Calculated properties

## Ti3Rh5Pd [P63/mcm]
r2SCAN results
quadrupole coupling size (Pd): 23.8 MHz
highest NQR line (Pd): 7.14 MHz

## In<sub>2</sub>HfTeO<sub>8</sub> [Cmmm]
r2SCAN results
quadrupole coupling size (Hf): 4122 MHz
highest NQR line (Hf): 826 MHz
field gradient Vzz (Te): 2.90 ×10²¹ V/m²
field gradient's asymmetry (Te): 0.67